{"formula": "(111)-oriented antifluorite SnMg2 surface", "sg": "Fm-3m", "case": "film thickness 3.9 Å", "xc": "optB88-vdW", "remark": "doubtful: the gap is so narrow that the bands may be crossed or inverted", "calculated smallest valence-to-conduction band gap at the same k-point [eV]": 0.524, "observed": "bulk SnMg2 (Fm-3m): smallest direct gap 1.2 eV"}
{"formula": "(111)-oriented PdK2Cl6 surface", "sg": "Fm-3m", "case": "film thickness 17.2 Å", "xc": "HSE06@PBE", "calculated smallest valence-to-conduction band gap at the same k-point [eV]": 2.479}